Ti5Si3B (space group P6_3/mcm, hexagonal) was studied in DFT (r2SCAN), where its calculated density equals 4.43 g/cc, its signed distance to the hull of all other phases (positive above) equals 33 meV atom⁻¹, its cohesion energy equals 5.67 eV/atom and its DOS at the Fermi level equals 0.70 per eV per atom.